First-principles data

| crystal | symmetry | theory | result |
|---|---|---|---|
| ordered Cd0.6Hg0.4Se | No. 160 | DFT-HSE06 | theoretical smallest direct gap 0.561 eV |
| NbO5V | No. 129 | PET-OMat-S+D3(BJ) (machine-learned potential) | Hill-averaged shear modulus GH 32.54 GPa; Young's modulus E in the Hill approximation 81.98 GPa; C11 187.1 GPa; C12 73.15 GPa; C13 32.52 GPa; C33 37.50 GPa |